{"formula": "CuAl2(110) on a hexagonal CdS(0001)A substrate", "xc": "r²SCAN+rVV10", "remark": "this method failed a lab check: work of separation", "work of separation [J/m²]": 1.19}